Computed values

| crystal | symmetry | case | experimental value | theory | remark | formation energy per atom [eV atom⁻¹] |
|---|---|---|---|---|---|---|
| cubic uranium dodecaboride | Fm$\bar{3}$m | - | formation enthalpy -433.2 kJ/mol (298 K) | SevenNet-0 (machine-learned potential) | - | -0.30 |
| rhombohedral La$_4$Zn$_2$Al | R$\bar{3}$m | - | - | PET-MAD-S 1.6 (machine-learned potential) | - | -0.25 |
| hexagonal ZrCr$_2$AlC$_2$ | P6$_3$/mmc | - | - | r²SCAN+rVV10 | - | -0.38 |
| monoclinic C$_4$Se$_6$ | P2$_1$/c | - | - | r²SCAN+D3(BJ) | doubtful: it includes the strain energy of another functional's geometry | 0.56 |
| orthorhombic PbSn$_3$TeSe$_3$ | Amm2 | - | - | PBEsol | - | -0.41 |
| SrMnNiGe2 | C2 | - | - | HSE06 | doubtful: it includes the strain energy of another functional's geometry | -0.42 |
| monoclinic Cd$_2$Zn$_2$Se$_3$Te | C2 | - | - | HSE06 | doubtful: it includes the strain energy of another functional's geometry | -0.74 |
| orthorhombic ordered InAs$_{0.4}$Sb$_{0.6}$ | Immm | - | - | GAM | doubtful: it includes the strain energy of another functional's geometry | 0.30 |
| orthorhombic BaEuAg$_2$Cu$_2$Ge$_4$ | C222 | - | - | SevenNet-0 (machine-learned potential) | - | -0.36 |
| rhombohedral MgAgCl$_3$ | R$\bar{3}$ | - | - | PBEsol | - | -1.31 |
| orthorhombic NbCoSi | Imma | - | - | r2SCAN | - | -0.61 |
| Ba2PtAl | R3m | - | - | r²SCAN+rVV10 | doubtful: it includes the strain energy of another functional's geometry | -0.63 |
| orthorhombic Cs$_2$AuBi | Cmcm | - | - | SevenNet-0 (machine-learned potential) | - | -0.46 |
| hexagonal Zr$_3$N | P6$_3$22 | - | - | r2SCAN | - | -1.07 |
| monoclinic Ba$_2$N$_6$BrCl | Pm | - | - | HSE06 | - | -0.91 |
| trigonal ordered Ta$_{0.5}$Nb$_{0.5}$N | P$\bar{3}$m1 | - | - | PET-MAD-S 1.6 (machine-learned potential) | - | -1.12 |
| L12-ordered AgCu$_3$ | - | - | - | WC | - | 0.10 |
| monoclinic Bi$_2$TaAsO$_8$ | P2/c | - | - | PBEsol | - | -1.76 |
| monoclinic Mo$_4$SSe$_6$Te | Cm | - | - | r²SCAN+D3(BJ) | - | -0.72 |
| rhombohedral Cd$_7$Se$_5$Te$_2$ | R3m | - | - | PBEsol | - | -0.49 |
| tetragonal potassium monouranate | I4/mmm | - | formation enthalpy -1920.7 kJ/mol (298.15 K, solution calorimetry) | HSE06 | - | -2.79 |
| Sn4ZnTe5 | I4 | - | - | HSE06 | doubtful: it includes the strain energy of another functional's geometry | -0.25 |
| tetragonal Sc$_2$Cu$_2$Al | P4/mbm | - | - | PET-MAD-S 1.6 (machine-learned potential) | - | -0.38 |
| HgSnSe | R3m | - | - | SevenNet-0 (machine-learned potential) | - | -0.20 |
| monoclinic PbCoF$_4$ | C2/m | - | - | PBEsol | - | -1.91 |
| hexagonal CoCu$_7$ | P$\bar{6}$m2 | - | - | PBEsol | - | 0.10 |
| cubic Au$_3$SbO$_4$ | P$\bar{4}$3n | - | - | PBEsol | - | -0.12 |
| rhombohedral AgNi$_2$IO$_6$ | R3 | - | - | PBEsol | not the ground state | -0.42 |
| monoclinic indium monobismuthide | P2/m | P2/m order with 50% unlike pairs | - | PBEsol | - | 0.02 |
| monoclinic MgPb$_2$SnTe$_3$S | Pm | - | - | LDA | doubtful: it includes the strain energy of another functional's geometry | -0.53 |
| tetragonal Mn$_2$Ir$_2$Co$_2$GaSi | P$\bar{4}$m2 | - | - | PBEsol | - | -0.38 |
| Pb4S3Te | Amm2 | - | - | PET-MAD-S 1.6 (machine-learned potential) | - | -0.62 |